DFT results

Compound; Case; Theory; Remark; Result
free-standing HfO2 slab (parent phase: non-polar orthorhombic Pbcn, orientation: (100), cation layers: 6); Miller indices based on a 4.9 × 5.7 × 5.2 Å unit cell, relaxed in-plane lattice constants, areas taken before relaxation, unpassivated; r²SCAN+rVV10; not checked against measurements; "layer-averaged bond length for cation layer 1 (layer 1 outermost, both faces averaged) 2.008 angstrom; layer-averaged bond length for cation layer 2 (layer 1 outermost, both faces averaged) 2.087 angstrom; layer-averaged bond length for cation layer 3 (layer 1 outermost, both faces averaged) 2.089 angstrom"
a free-standing (100) film of 6 cation layers cut from polar orthorhombic (Pca21) Hf0.5Zr0.5O2; polar axis c, Hf and Zr in alternate planes, with 2 HCl taken up on each face per 26 Å² cell; r²SCAN+rVV10; not checked against measurements; "bond length averaged over cation layer 1 counting inward from the face toward which the polarization points 2.174 angstrom; bond length averaged over cation layer 2 counting inward from the face toward which the polarization points 2.133 angstrom; bond length averaged over cation layer 3 counting inward from the face toward which the polarization points 2.136 angstrom; bond length averaged over cation layer 4 counting inward from the face toward which the polarization points 2.136 angstrom; bond length averaged over cation layer 5 counting inward from the face toward which the polarization points 2.134 angstrom; bond length averaged over cation layer 6 counting inward from the face toward which the polarization points 2.178 angstrom"
free-standing (201) slab of antipolar orthorhombic (Pbca) ZrO2 with 8 cation layers; orientation given for a 10.1 × 5.3 × 5.1 Å bulk cell, each surface carrying 3 adsorbed H2O per 75 Å²; r²SCAN+rVV10; not checked against measurements; "layer-averaged bond length for cation layer 1 (layer 1 outermost, both faces averaged) 2.114 angstrom; layer-averaged bond length for cation layer 2 (layer 1 outermost, both faces averaged) 2.151 angstrom; layer-averaged bond length for cation layer 3 (layer 1 outermost, both faces averaged) 2.150 angstrom; layer-averaged bond length for cation layer 4 (layer 1 outermost, both faces averaged) 2.149 angstrom"